With PET-OMAD-S (machine-learned potential), we obtain for Ti2Pt2SnSi in P-4m2 a bulk modulus of 156 GPa.

Calculations on In7As2Sb5 in R3m with PET-MAD-S 1.6 (machine-learned potential) yield a bulk modulus of 46 GPa.

Calculations on Sc₂TiO₅ in Cmcm, No. 63 with rigid-ion Morse (force field) yield a bulk modulus of 177 GPa.

Calculations on RbKS in P42/mmc with PET-OMAD-S+D3(BJ) (machine-learned potential) yield a bulk modulus of 21 GPa.

Calculations on ordered Cs₀.₅Rb₀.₅CaAs in P4mm, No. 99 with GGA-PBEsol yield a bulk modulus of 22 GPa.

With PET-OMAD-S (machine-learned potential), we obtain for Ba₂ZrNbO₆ in Fm3̄m, No. 225 a bulk modulus of 166 GPa.

Calculations on VRh2Pt in Ama2 with PET-OMat-S (machine-learned potential) yield a bulk modulus of 241 GPa.

With GGA-PBEsol, we obtain for Ti₃VC₃N in Amm2, No. 38 a bulk modulus of 290 GPa.

Calculations on La3GeS2 in P-3m1 with PET-OMAD-S (machine-learned potential) yield a bulk modulus of 71 GPa.

Calculations on Ta3MoSi2 in Fmm2 with MACE-MPA-0 (machine-learned potential) yield a bulk modulus of 258 GPa.

Calculations on CaHfTiPt₂ in I4̄m2, No. 119 with PET-OMAD-S (machine-learned potential) yield a bulk modulus of 117 GPa.

Calculations on Hg3Zn3S5Se in P3m1 with GGA-PBEsol yield a bulk modulus of 65 GPa.